According to SevenNet-l3i5 (machine-learned potential), TaNb3N4 (space group R-3m) has a cell volume per atom of 11.0 A^3/atom.

At the PBE level, ordered Sc0.75In0.25N (space group #221) (-0.8% biaxial strain in the (001) plane) (remark: doubtful) shows a static dielectric constant ε_0 of 68.8.